Calculated properties

We ran HSE06 hybrid DFT on H at an interstitial site paired with H at an interstitial site in A-lanthanum(III) oxide (charge -1, spin 1/2, about C2 symmetry, nucleus: La with 7 O at 2.35 to 2.76 Å, 4.81 Å from the atom with the most spin, mean of 2 alike) (remark: this charge is never the stable one; the isotropic part lacks core polarization) and found that its smallest-magnitude principal value of the ¹³⁹La hyperfine tensor is 17.9 MHz, its intermediate-magnitude principal value of the ¹³⁹La hyperfine tensor is 18.0 MHz and its eigenvalue of the ¹³⁹La hyperfine interaction tensor with the largest absolute value is 28.0 MHz.